Calculated properties

Compound & Symmetry & Method & Remark & ΔH$_{mix}$ from the Fm-3m end members Ag and Al [meV atom⁻¹] \\
\hline
AlAg3 & Pm-3m & MS2 & doubtful: it includes the strain energy of another functional's geometry & -87.21 \\